First-principles data

When PbGeSi4N8 [I-4] (+3% shear strain between [100] and [001]) is calculated with r2SCANh, the calculated Eg^dir is 3.318 eV. When AlInAs2 [P3m1] (-1% biaxial strain in the (11-20) plane) is calculated with GW (G0W0@r2SCAN), the calculated Eg^dir is 1.616 eV.